Calculated properties

According to HSE12, a (110) slab of intermetallic Zr5In3 (about 8 Å thick ({101} on the underlying tetragonal axes)) has a calculated band gap of 0.00 eV.
According to PBEsol+U+D3(BJ), Li10CuAgO8 (C2/m) has a calculated band gap of 1.17 eV.
At the HISS level, Rh6Al6SiGe2 (No. 148) shows a calculated band gap of 0.00 eV.
At the TM level, Sr3RuC4 (C2/m) shows a calculated band gap of 0.00 eV.
According to PBEsol, Li2SrAsH (No. 63) has a calculated band gap of 1.16 eV.
Measurements on AgCd (Pm-3m) find a band gap of 0 eV (metallic, no gap). According to LDA, intermetallic AgCd (No. 221) has a calculated band gap of 0.00 eV.
Experimentally, bulk Sr2FeMoO6 (tetragonal double perovskite, I4/m) has a band gap of 0 eV (metallic, no gap). According to r2SCAN, the (100) surface of Sr2FeMoO6 (I4/m) (11.0 Å film) (remark: doubtful) has a calculated band gap of 0.00 eV.
According to PBEsol+DMFT, the (100) face of scandium cobalt antimonide (ScCo4Sb2) (No. 136) (3.6 Å film) has a calculated band gap of 0.00 eV.
At the evGW@r2SCAN level, Ca2MgAsBi (No. 36) shows a calculated band gap of 1.78 eV.
According to PBEsol, the RbSb2Se4 (110) surface (No. 2) (10.6 Å film) has a calculated band gap of 1.13 eV.
At the HISS level, the (110) surface of Tl2ReCl2Br4 (C2/m) (11.5 Å film) (remark: not the ground state) shows a calculated band gap of 3.13 eV.
At the r2SCAN level, the intermetallic AuCu4 (110) surface (No. 139) (5.8 Å film) shows a calculated band gap of 0.00 eV.
According to HSE06, the intermetallic HfNiAuAl (10-10) surface (No. 164) (11.0 Å film) has a calculated band gap of 0.00 eV.
According to PBEsol, the (100) surface of TiPt7 (I4/mmm) (7.8 Å film) has a calculated band gap of 0.00 eV.
When bulk ZrSi2 (Cmcm) is measured, the band gap is 0 eV (metallic, no gap). At the HSE12s level, the zirconium disilicide (100) surface (No. 63) (9.2 Å film) shows a calculated band gap of 0.00 eV.
At the PBE0@PBE level, InAlGa4PAs5 (No. 8) shows a calculated band gap of 1.93 eV.
According to r2SCAN, the intermetallic IrRh4In5 (101) surface (No. 123) (12.2 Å film) has a calculated band gap of 0.00 eV.
At the r2SCAN level, a (010) slab of intermetallic Hf3Ti2In (about 13 Å thick ({110} on the underlying tetragonal axes), with Al for the outermost Ti) shows a calculated band gap of 0.00 eV.
According to HISS, the (001) face of rubidium silver sulfide (RbAgS3) (No. 15) (10.5 Å film) has a calculated band gap of 3.04 eV.
At the HSE03 level, the (100) face of indium bismuth telluride (InBi3Te4) (No. 139) (6.4 Å film) shows a calculated band gap of 0.00 eV.
At the HISS level, the (001) surface of Sc3Cu (Pnma) (9.0 Å film) shows a calculated band gap of 0.00 eV.
According to HSE06, a (10-10) slab of intermetallic Zr6Ga2Al (about 13 Å thick (on the ordered crystal's own axes), with Si for the outermost Ga) has a calculated band gap of 0.00 eV.
At the HSE06+D3(BJ) level, niobium vanadium selenide (Nb3VSe8) (No. 44) shows a calculated band gap of 0.00 eV.
According to HISS, the ordered CdS0.2Se0.8 (100) surface (No. 82) (9.5 Å film) has a calculated band gap of 2.01 eV.